Task: estimate the r2SCAN meta-GGA result for Li₂SnF₆ (lithium hexafluorostannate) (P321) (-1% isotropic strain within the (101̄0) plane) (remark: doubtful: the cell may not be fully relaxed).
Answer: reciprocal of the direction-averaged inverse hole effective mass 8.920 m0, strain energy 0.604 meV per atom and average of the two in-plane principal stresses (tension taken as positive) -0.916 GPa

Task: estimate the DFT (PBEsol) result for Mg3TeSe2 (Immm) (+1% biaxial strain in the (010) plane).
Answer: reciprocal of the direction-averaged inverse hole effective mass 0.477 m0, strain energy 1.665 meV per atom and average of the two in-plane principal stresses (tension taken as positive) 1.219 GPa